Simulation summary

[r2SCAN with HSE06 band edges] M-LiO8Ta3, lithium-on-tantalum antisite defect (Li_Ta), site 8f at 0.24 0.09 0.75: emission bandwidth at 300 K for electron capture by a center of charge +1 = 0.83 eV
[r2SCAN with HSE06 band edges] double perovskite DyNbO6Sr2, fluorine substituting for oxygen (F_O), site 4e at 0.18 0.02 0.27 (remark: further charges may be stable): luminescence band width at 300 K for capture of a hole by the defect with charge 0 = 0.70 eV
[r2SCAN with HSE06 band edges] RbSmO2 (R-3m), Eu on Sm's site (remark: Its formation energy is below zero at every Fermi level, so either the crystal takes up this defect in bulk, or a competing phase that would limit it isn't listed): luminescence band width at 300 K for capture of a hole by the defect with charge -1 = 0.58 eV
[r2SCAN+rVV10 with HSE06 band edges] orthorhombic Ge2SSe (Pmc21), vanadium substituting for germanium, site 2b at 0.5 0.36 0.25 (remark: further charges may be stable): luminescence band width at 300 K for capture of a hole by the defect with charge -2 = 0.29 eV
[r2SCAN with HSE06 band edges] delafossite LaCuO2 (R-3m), Mg on La's site (remark: further charges may be stable): emission bandwidth at 300 K for electron capture by a center of charge 0 = 0.49 eV
[r2SCAN+rVV10 with HSE06 band edges] Mg2BrCl3 (R-3m), Se on Br's site (remark: further charges may be stable): emission bandwidth at 300 K for electron capture by a center of charge 0 = 0.56 eV
[r2SCAN with HSE06 band edges] α-trisilicon tetranitride, silicon self-interstitial (Si_i) (remark: further charges may be stable): emission bandwidth at 300 K for electron capture by a center of charge +2 = 0.60 eV
[r2SCAN+rVV10 with HSE06 band edges] monoclinic Ag2Ga2SeTe3 (C2), tellurium-site vacancy (V_Te), site 2a at 0 0.71 0 (remark: further charges may be stable): luminescence band width at 300 K for capture of a hole by the defect with charge -2 = 0.18 eV
[r2SCAN+rVV10 with HSE06 band edges] Hg2P2Se6 (C2/c), Se vacancy, site 8f at 0.21 0.11 0.16: luminescence band width at 300 K for capture of a hole by the defect with charge -2 = 0.35 eV
[r2SCAN with HSE06 band edges] K4Er3ScO8 (R-3m), Sc vacancy: emission bandwidth at 300 K for electron capture by a center of charge -2 = 0.62 eV
[r2SCAN+rVV10 with HSE06 band edges] tetragonal AsInS4 (I-4), sulfur-on-arsenic antisite defect (S_As): luminescence band width at 300 K for capture of a hole by the defect with charge -1 = 0.38 eV
[r2SCAN+rVV10 with HSE06 band edges] orthorhombic Ba2OSe (Pmn21), barium-site vacancy (V_Ba), site 2a at 0 0.07 0: emission bandwidth at 300 K for electron capture by a center of charge -1 = 0.48 eV